InAl2NAs2 (Cm), (010) surface, 3.7 Å film / MS-PBEl / ionization potential: 5.6 eV
GeSeSnTe (R3m) / PBEsol (remark: without LO-TO splitting) / highest zone-center phonon: 165 cm-1